Calculated properties

## TiN(111) surface with a full O monolayer at bulk-continuation N sites, one in three O present as O-H, reaction O-H* + Ru(EtCp)(NC4H4) → O-Ru(NC4H4)* + EtCpH (Ru(EtCp)(NC4H4) = (ethylcyclopentadienyl)(pyrrolyl)ruthenium), 0.93 nm² cell
rev-vdW-DF2//r2SCAN+rVV10 results
remark: not checked against measurements
reaction energy before product desorption, relative to the separated reactants: 0.97 eV
ΔE_rxn (separated reactants → separated products): 1.30 eV
reaction energy for desorption of the gaseous product: 0.33 eV

## N2H4(ad) → 2 NH2(ad) on Ir(111) (NH precoverage: 3.9 nm⁻²), 1.03 nm² cell
r2SCAN+rVV10//rev-vdW-DF2 results
remark: not checked against measurements; the layer has a lower arrangement that the search missed; the search may have missed a lower arrangement of the layer
reaction energy at infinite separation of the adsorbed species: -0.97 eV

## elementary step cyclo[CCHCHCHCH]* + O* -> cyclo[CCCHCHCH]* + OH* on the Ru(10-11) surface
optB88-vdW//rev-vdW-DF2 results
remark: not checked against measurements
reaction energy at infinite separation of the adsorbed species: 0.48 eV

## borophosphosilicate glass with three B and two P to 14 Si (modelled as Si28B6P4O75), reaction Si-O + H2 → Si-H + H-O of one molecule with one Si-O bond, at one 1.62 Å bond picked as typical, with the attacked Si bonded to 4 O, and the leaving O to 2 Si at an angle of 143° to the bond
r2SCAN on r2SCAN+rVV10 geometries results
remark: the same calculation in r2SCAN+rVV10 missed its lab check on reaction energies; the glass is a bond-switching model
overall reaction energy from the free gas molecule and guest-free glass to the product (negative if downhill): 1.44 eV

## reaction ring-C6* → chain-C6* on Al/Co-terminated CoAl(110), chain-C6: a chain of bare carbon atoms, ring-C6: a ring of bare carbon atoms
RPBE//rev-vdW-DF2 results
remark: not checked against measurements
reaction energy at infinite separation of the adsorbed species: -1.95 eV

## a-HfO2 (6.7 OH/nm²), reaction OH* + FC6H4NH2 → C6H5FN* + H2O, 1.19 nm² cell
ωB97M-V//r2SCAN+rVV10 results
remark: not checked against measurements; one patch of a glass that a learned potential made
reaction energy before product desorption, relative to the separated reactants: -0.41 eV
ΔE_rxn (separated reactants → separated products): 0.50 eV
E(separated products) − E(separated reactants), with the surface annealed: 0.19 eV
reaction energy for desorption of the gaseous product: 0.91 eV

## amorphous Al2O3 with 7.2 OH per nm², reaction PCl3 → PCl2* + Cl*, 1.11 nm² cell
r2SCAN+rVV10 results
remark: not checked against measurements; one patch of a glass that a learned potential made; other bonds change too; the slab has a lower form
reaction energy from the separated reactants to the adsorbed products, with the surface annealed: -1.02 eV

## GaN(10-10) with every surface Ga capped by one NH2 and every surface N by one H, reaction N-GaMe2* + NH2 → N-GaMe(CH2)* + NH3 (hydrogen abstraction by a radical; following N-H* + GaMe3 → N-GaMe2* + CH4; the grafted Ga is bonded to one N and one NH2 of the surface), 0.99 nm² cell
r2SCAN+rVV10 results
remark: not checked against measurements
ΔE_rxn (separated reactants → separated products): -0.39 eV
E_rxn at the preferred site among those considered (non-interacting reactants to non-interacting products): -0.45 eV
ΔE (separated reactants → adsorbed products, before desorption): -0.72 eV
ΔE for desorption of the volatile product: 0.33 eV

## reaction Al(N(CH3)2)2(MeCp)* → Al(N(CH3)2)2* + (MeCp)* on Al/Sc-terminated Al3Sc(111)
optB88-vdW//rev-vdW-DF2 results
remark: this method puts whole depositions too far uphill
reaction energy at infinite separation of the adsorbed species: -0.72 eV

## loss of one Cl atom from adsorbed Al(CH3)3Cl to the W(110) surface, leaving Al(CH3)3* and Cl*
r2SCAN+rVV10//rev-vdW-DF2 results
remark: this method puts whole depositions too far uphill; a bond is so stretched that an adsorbate may be little more than its pieces
reaction energy at infinite separation of the adsorbed species: -0.01 eV

## CH2C(CH2)NC(CH3)NC(CH2)CH2* dissociation to CH2C(CH)NC(CH3)NC(CH2)CH2* + H* on Ni-terminated δ-Ni2Si(100) (cell axes ordered b < a < c)
optB88-vdW//rev-vdW-DF2 results
remark: not checked against measurements
reaction energy at infinite separation of the adsorbed species: 0.68 eV

## uncovered Rh(111) surface, reaction OMe* + H* → MeOH (ligand's removal by adsorbed hydrogen; following MeOH → OMe* + H*), 0.99 nm² cell
rev-vdW-DF2//r2SCAN+rVV10 results
remark: not checked against measurements; its electronic state is in doubt; r2SCAN+rVV10's magnetism here may be an artefact
E_rxn to fully separated products: 0.78 eV
reaction energy to the adsorbed products, before desorption: 0.13 eV
energy cost of desorbing the gaseous product from the surface: 0.65 eV

## (100) ScF3 at the fivefold site, ligand transfer F* + Si(CH3)4 → CH3* + SiF(CH3)3, which hands CH3 to a top Sc atom (originally bonded to 5 F), 1.62 nm² cell
ωB97M-V//r2SCAN+rVV10 results
remark: not checked against measurements; the product has a lower form
ΔE_rxn (separated reactants → separated products): 1.59 eV
desorption energy of the gaseous reaction product: 1.54 eV

## CH2OH_ad → CHOH_ad + H_ad on the (010) facet of ScSi terminated by both Sc and Si (axis lengths c < a < b)
RPBE//rev-vdW-DF2 results
remark: not checked against measurements
reaction energy at infinite separation of the adsorbed species: 0.82 eV

## dissociation step cyclo[C(CH2CH3)(SiH3)CHCHCHCH]_ads → CpEt_ads + SiH3_ads on the NiSi2(111) slab terminated by Si
RPBE//rev-vdW-DF2 results
remark: not checked against measurements
reaction energy at infinite separation of the adsorbed species: -1.01 eV

## amorphous TiO2 with 4.1 OH per nm², reaction [C2H5O]* + HfCl4 → Cl* + [C2H5O]HfCl3 at a full inhibitor layer of ethanol (bound by EtOH + OH* → C2H5O* + H2O; 4.1 per nm²), less one molecule per cell,, 1.46 nm² cell
HSE06-D3(BJ)//r2SCAN+rVV10 results
remark: not checked against measurements; one patch of a glass that a learned potential made
ΔE_rxn (separated reactants → separated products): -0.12 eV

## Si(001)-(2×1) with SB steps lacking rebonded edge atoms and H passivation away from the reaction site, reaction AsH2* + H* → AsH* + H2(g) (elimination from an adsorbed fragment; the group's H leaves with the other site's H, and its As atom bonds to that site) at two neighbouring atoms of a step's edge (Si-AsH2 and Si-H), 4.73 nm² cell
rev-vdW-DF2//r2SCAN+rVV10 results
remark: not checked against measurements
E_rxn to fully separated products: 0.78 eV
reaction energy to the adsorbed products, before desorption: 0.71 eV
energy cost of desorbing the gaseous product from the surface: 0.07 eV

## reaction Mo(Cp)* → Mo* + (Cp)* on Mo(111)
r2SCAN+rVV10//rev-vdW-DF2 results
remark: this method puts whole depositions too far uphill
reaction energy at infinite separation of the adsorbed species: 0.59 eV

## reaction SiH4* + Br* → SiH3* + HBr* on Si-terminated ZrSi2(021) (axes c < a < b)
RPBE//rev-vdW-DF2 results
remark: not checked against measurements
reaction energy at infinite separation of the adsorbed species: 0.66 eV

## H-covered Ge(001)-2×1, reaction H* + H* → H2(g) (recombinative desorption) at the two atoms of one dimer (Ge-H and Si-H), 2.56 nm² cell
HSE06-D3(BJ)//r2SCAN+rVV10 results
remark: not checked against measurements; other bonds change too; the surface rearranged as it relaxed
E_rxn to fully separated products: 1.74 eV
reaction energy to the adsorbed products, before desorption: 1.66 eV
energy cost of desorbing the gaseous product from the surface: 0.08 eV

## amorphous SiOCN with 11 at.% H (Si40O40N18C10H14 model), reaction Si-C + H2O → Si-OH + H-C of one molecule with one Si-C bond, at one 1.88 Å bond picked as typical, with the attacked Si bonded to 2 O, 1 N and 1 C, and the leaving C to 4 Si at angles of 105°, 111° and 122° to the bond
r2SCAN+rVV10 results
remark: this method missed its lab check on reaction energies; the glass is a bond-switching model; other bonds change too
overall reaction energy from the free gas molecule and guest-free glass to the product (negative if downhill): -0.24 eV

## CH3NC(CH3)NC* → CH2NC(CH3)NC* + H* on Co/Si-terminated CoSi(100)
optB88-vdW//rev-vdW-DF2 results
remark: not checked against measurements
reaction energy at infinite separation of the adsorbed species: 0.33 eV

## splitting of Al(CH3)3* into Al(CH3)2* and CH3* on the aluminum-terminated (001) face of theta-CuAl2 after preadsorption of 21.9 copper atoms per square nanometer, 1.46 nm² cell
r2SCAN+rVV10//rev-vdW-DF2 results
remark: this method puts whole depositions too far uphill; the surface itself rearranges; the layer rearranges into a lower form than its reference; an adsorbed state may be short-lived; the layer has a lower arrangement that the search missed; the layer is metastable; the products may have a lower form, or attract
reaction energy at infinite separation of the adsorbed species: 0.05 eV

## a-SiO2 (4.1 OH/nm²), reaction O-H* + HfCp(NMe2)3 → O-Hf(C5H5)(NMe2)2* + HNMe2 (HfCp(NMe2)3 = (cyclopentadienyl)tris(dimethylamido)hafnium) at a full inhibitor layer of methanesulfonic acid (bound by MeSO3H + OH* → CH3SO3* + H2O; 3.4 per nm²), less one molecule per cell,, 1.45 nm² cell
HSE06-D3(BJ)//r2SCAN+rVV10 results
remark: not checked against measurements; a spectator ligand has slipped on or left its metal; one patch of a glass that a learned potential made; the slab has a lower form
reaction energy before product desorption, relative to the separated reactants: -0.33 eV

## the reaction Ni(tmeda)Cl2* + Si(CH3)3* → Ni(tmeda)Cl* + SiCl(CH3)3* on Ni(111), tmeda: tetramethylethylenediamine
RPBE//rev-vdW-DF2 results
remark: this method puts whole depositions too far uphill
reaction energy at infinite separation of the adsorbed species: -0.78 eV

## amorphous WO3 with 4.1 OH per nm² (a model of tungsten's native oxide), reaction O-H* + Ru(dmbd)(CO)3 → O-Ru(CO)3(dmbd·H)* (Ru(dmbd)(CO)3 = tricarbonyl(2,3-dimethylbutadiene)ruthenium), 1.46 nm² cell
r2SCAN+rVV10 results
remark: not checked against measurements; one patch of a glass that a learned potential made
reaction energy before product desorption, relative to the separated reactants: -0.98 eV

## amorphous Si3N4 with 4.3 F and 4.3 NH per nm², etch step (*N)2SiF2 + HF(g) → (*N)SiF3 + *NH (HF breaking the Si-N back bond; once the site has reacted with 1 HF), at the Si that starts bonded to F at 1.58, F at 1.58, N at 1.72 and N at 1.74 Å, whose 1.72 Å bond breaks, 1.16 nm² cell
RPBE//r2SCAN+rVV10 results
remark: not checked against measurements; its edge-sharing tetrahedra may be unusually reactive; one patch of a glass that a learned potential made; one site of one small amorphous model; the surface is metastable, as it has a lower form
reaction energy from separated reactants to product: -0.69 eV

## bare Cu(111) slab, reaction Hhfac → hfac* + H* (by O-H scission; Hhfac = hexafluoroacetylacetone (enol)), 0.88 nm² cell
r2SCAN+rVV10 results
remark: not checked against measurements
reaction energy before product desorption, relative to the separated reactants: -1.12 eV

## the reaction Al(Me-amd)(CH3)* → Al(CH3)* + Me-amd* on Al/Ni-terminated NiAl(110), Me-amd: N,N'-dimethylacetamidinate
rev-vdW-DF2 results
remark: this method puts whole depositions too far uphill
reaction energy at infinite separation of the adsorbed species: 0.38 eV

## surface reaction Al(N(CH3)2)(ads) → Al(ads) + N(CH3)2(ads) on RuAl(100) with Al termination
RPBE//rev-vdW-DF2 results
remark: this method puts whole depositions too far uphill
reaction energy at infinite separation of the adsorbed species: 0.29 eV

## surface reaction WF* + H* → W* + HF* on the Si-terminated tetragonal WSi2(112) surface
RPBE//rev-vdW-DF2 results
remark: this method puts whole depositions too far uphill
reaction energy at infinite separation of the adsorbed species: 2.58 eV

## hydroxylated monoclinic ZrO2(-111) with 4.5 bridging OH nm⁻², reaction O-[C4H12NSi]* + Zr(NMe2)4 → O-Zr(NMe2)3* + [C4H12NSi]NMe2* (Zr(NMe2)4 = tetrakis(dimethylamido)zirconium) at a full inhibitor layer of bis(dimethylamino)dimethylsilane (bound by SiMe2(NMe2)2 + H* → SiC4H12N* + C2H7N; 2.3 per nm²), less one molecule per cell,, 1.33 nm² cell
HSE06-D3(BJ)//r2SCAN+rVV10 results
remark: not checked against measurements; other bonds change too
reaction energy before product desorption, relative to the separated reactants: 0.37 eV